DFT results

r2SCAN predicts that Pb3(BO3)2 [R-3c] has a net magnetic moment μ of 0.00 μ_B/atom. r2SCAN+rVV10 predicts that Cs2PdI4 [Immm] has a net magnetic moment μ of 0.00 μ_B/atom. r2SCAN predicts that Sc3Tc [P4/mmm] has a net magnetic moment μ of 0.00 μ_B/atom. r2SCAN predicts that Sr4AlSi7 [R3] has a net magnetic moment μ of 0.00 μ_B/atom. r2SCAN predicts that K2PbCr2O8 [R-3m] has a net magnetic moment μ of 0.00 μ_B/atom. r2SCAN predicts that hexagonal Laves phase Mg2Ir3Si has a net magnetic moment μ of 0.00 μ_B/atom. r2SCAN predicts that AuPb2 [I4/mcm] has a net magnetic moment μ of 0.00 μ_B/atom. HSE06+D3 gives Zn2SeIBr [C222] a net magnetic moment μ of 0.00 μ_B/atom. r2SCAN predicts that xenotime YPO4 [I4_1/amd] has a net magnetic moment μ of 0.00 μ_B/atom. r2SCAN predicts that Li3BaCd2P3 [R3m] has a net magnetic moment μ of 0.00 μ_B/atom. r2SCAN gives Pr2MgPd4Ag2 [C2/m] (remark: 4f moments left out) a net magnetic moment μ of 0.00 μ_B/atom. r2SCAN+rVV10 predicts that KAsBr4 [Pnna] has a net magnetic moment μ of 0.00 μ_B/atom. r2SCAN gives Rb(AsF3)(BF4) [P-1] a net magnetic moment μ of 0.00 μ_B/atom. r2SCAN+D4 gives ScO(OH) [Cmc2_1] a net magnetic moment μ of 0.00 μ_B/atom. r2SCAN gives Cs2Nb3TcO12 [Pmn2_1] a net magnetic moment μ of 0.00 μ_B/atom. vdW-DF-cx predicts that SrPb2Cl6 [P31m] has a net magnetic moment μ of 0.00 μ_B/atom. r2SCAN predicts that CsF5 [Imm2] has a net magnetic moment μ of 0.00 μ_B/atom. r2SCAN+rVV10 gives MgSb2I2 [R-3m] a net magnetic moment μ of 0.00 μ_B/atom. r2SCAN+rVV10 predicts that SmSCl [Pmmn] (remark: 4f moments left out) has a net magnetic moment μ of 0.00 μ_B/atom. r2SCAN predicts that NaCaNi2O4 [P2/m] (remark: the magnetic order is undecided) has a net magnetic moment μ of 0.38 μ_B/atom. r2SCAN+rVV10 gives MgWN2 [P6_3/mmc] a net magnetic moment μ of 0.00 μ_B/atom. r2SCAN+rVV10 predicts that KNaMg2H3F3 [R-3m] has a net magnetic moment μ of 0.00 μ_B/atom. r2SCAN predicts that hexagonal La2O2S [P-3m1] has a net magnetic moment μ of 0.00 μ_B/atom. r2SCAN gives Nb4NiSi [I422] a net magnetic moment μ of 0.00 μ_B/atom. r2SCAN+rVV10 gives Li3Y4Ir2I6 [Pm] a net magnetic moment μ of 0.00 μ_B/atom. r2SCAN gives KF7 [I-43m] a net magnetic moment μ of 0.00 μ_B/atom. r2SCAN+rVV10 gives As2O3Te2Cl8 [I-4] a net magnetic moment μ of 0.00 μ_B/atom. r2SCAN predicts that NaLaPd4 [F-43m] has a net magnetic moment μ of 0.00 μ_B/atom. r2SCAN predicts that ZrCuGe [Pnma] has a net magnetic moment μ of 0.00 μ_B/atom. r2SCAN gives GaZrF7 [Cmme] a net magnetic moment μ of 0.00 μ_B/atom. r2SCAN gives K2In7 [P-3m1] a net magnetic moment μ of 0.00 μ_B/atom. r2SCAN+rVV10 predicts that ZrSn6F16 [C2/c] has a net magnetic moment μ of 0.00 μ_B/atom.